Simulation summary

cubic strontium fluoride [Fm-3m, no. 225] by BEEF-vdW -> longitudinal velocity of sound 4.92 km s⁻¹, S-wave velocity V_S 2.72 km s⁻¹, Θ_D 348 K; vs experimental value: longitudinal speed of sound 5.208 km/s (300 K, Hill average of single-crystal elastic constants), transverse speed of sound 2.845 km/s (300 K, Hill average of single-crystal elastic constants), Debye temperature 374.7 K (fluorite, 298 K, from elastic constants, Hill average of single-crystal constants, ultrasonic pulse)